Calculated properties

RuFe5Pt2 (Cmmm), +0.75% shear strain between [100] and [010] / MACE-MPA-0 (machine-learned potential) / strain energy 0.267 meV atom⁻¹ / shearing stress 0.858 GPa